Computed values

Calculations on Sc5Sb4Se (space group I4/m) with r2SCAN+SOC (remark: doubtful: it includes the strain energy of another functional's geometry) yield an E_f of -1.3 eV atom⁻¹.
Calculations on In3BN2P2 (space group P3m1) (-2.4% biaxial strain in the (0001) plane) with GGA-PBEsol yield a volume of 16 Å³ per atom.